Within r²SCAN, Dy5Tl3 [P63/mcm, hexagonal] is found to have a colour CIELAB (L*) of 78, a colour CIELAB (a*) of -1, a colour CIELAB (b*) of 8 and a colour CIELAB (C*) of 8. CaV2Al20 [Fd-3m, cubic] was studied in r²SCAN, where its colour CIELAB (L*) equals 85, its colour CIELAB (a*) equals -1, its colour CIELAB (b*) equals 0.00 and its colour CIELAB (C*) equals 1.